With r²SCAN+rVV10, we obtain for the reaction Si-CH3 + H2 → Si-H + CH4 of one molecule with one Si-CH3 bond in hydrogenated amorphous silicon carbon nitride (SiCN:H) with 39 at.% H (model composition Si₃₆N₂₂C₂₈H₅₄) (at one 1.87 Å bond picked as typical, with the attacked Si bonded to 1 H and 3 C, and the leaving C to 3 H and 1 Si at angles of 105°, 113° and 114° to the bond, with the molecule beside it, before it reacts) (remark: the glass is a bond-switching model) a Si–C distance (attacked atom to leaving atom) of 1.87 Å, a Si–H distance (attacked atom to the molecule's attacking atom) of 4.81 Å, a distance d(H–H) between the molecule's attacking atom and the atom being transferred of 0.75 Å and a r(leaving C···transferred H) of 4.11 Å.